Formula & Space group & Case & Theory & Remark & Result \\
\hline
BeF2 & Ia-3d, no. 230 & - & r²SCAN0 & - & calculated VBM–CBM gap 11.73 eV \\
Fe8CoP & P63/mmc, no. 194 & - & r²SCAN & - & crystal density 7.66 g/cc; ΔE vs. competing phases 110 meV per atom; E_coh per atom 4.59 eV/atom; electronic DOS g(E_F) 0.52 per eV per atom \\
ScAu & Pm-3m & - & r²SCAN & - & crystal density 10.37 g/cc; E_coh per atom 4.58 eV/atom; electronic DOS g(E_F) 0.587 per eV per atom \\
AgCu2SbO4 & P-1, no. 2 & - & r²SCAN+rVV10 & - & volume 13.8 A^3/atom \\
AlHf3N5 & C2/m, no. 12 & - & r²SCAN & - & ΔH_f -1.80 eV/atom \\
Ni3InIO8 & P-1, no. 2 & - & r²SCAN+U & - & shear elastic modulus 40 GPa; E-modulus 103 GPa \\
Mg2MnWN4 & I4/mmm, no. 139 & - & r²SCAN & - & magnetic moment per atom 0.00 Bohr magnetons per atom \\
GaTi2SiN5 & P4/nmm, no. 129 & - & r²SCAN & - & volume 10.6 A^3/atom \\
La3CrTiN6 & Cm, no. 8 & - & r²SCAN & the magnetic order is undecided & magnetic moment per atom 0.09 Bohr magnetons per atom \\
AgAl2SbSe2 & I-4m2, no. 119 & (001) surface plane & r²SCAN+rVV10 & - & surface energy σ 0.39 J/m^2 \\
Zn3AuInO5 & P3m1, no. 156 & (10-11) surface plane & r²SCAN & may be polar & surface energy σ 1.12 J/m^2 \\
Cu2Ge2Te3 & P-1, no. 2 & - & r²SCAN+rVV10 & - & magnetic moment per atom 0.00 Bohr magnetons per atom \\
Mo2Se5 & P1, no. 1 & - & r²SCAN+rVV10 & - & ΔH_f -0.63 eV/atom \\
Mg3Fe9O16 & I-42d, no. 122 & - & r²SCAN+U & - & largest site-resolved magnetic moment 4.03 Bohr magnetons; net magnetization 1.38 T; magnetic energy difference ΔE = E_other − E_FM (lowest-energy other order) -34 meV per magnetic atom \\
CaCr6Sn & P21/m, no. 11 & - & r²SCAN & - & crystal density 5.66 g/cc; ΔE vs. competing phases 229 meV per atom; E_coh per atom 3.24 eV/atom; electronic DOS g(E_F) 0.17 per eV per atom \\
Zr2SbAsTe2 & Pmmn & - & r²SCAN & - & magnetic moment per atom 0.00 Bohr magnetons per atom \\
ScInSe3 & I4mm, no. 107 & - & r²SCAN+rVV10 & - & magnetic moment per atom 0.00 Bohr magnetons per atom \\
In2GeTe4 & P1 & - & r²SCAN+rVV10 & - & crystal density 5.78 g/cc; ΔE vs. competing phases 86 meV per atom; E_coh per atom 3.01 eV/atom \\
CoSn2O6 & P21, no. 4 & - & r²SCAN+U+rVV10 & - & crystal density 6.23 g/cc; ΔE vs. competing phases 108 meV per atom \\
V2MoO5 & C2/m, no. 12 & - & r²SCAN+U & - & volume 11.5 A^3/atom \\
V2AsO6 & Pc, no. 7 & - & r²SCAN+U & - & magnetic moment per atom 0.00 Bohr magnetons per atom \\
LiSi2N3 & Cc, no. 9 & - & r²SCAN & - & crystal density 3.08 g/cc; ΔE vs. competing phases 89 meV per atom; E_coh per atom 5.45 eV/atom \\
LaAg3SnO5 & P1, no. 1 & - & r²SCAN+rVV10 & - & ΔH_f -1.61 eV/atom \\
V2NiSn6 & I4/mcm & - & r²SCAN & - & largest site-resolved magnetic moment 2.08 Bohr magnetons; net magnetization 0.00 T; unsigned degree of spin polarisation at E_F 0.00 %; magnetic energy difference ΔE = E_other − E_FM (lowest-energy other order) -194 meV per magnetic atom \\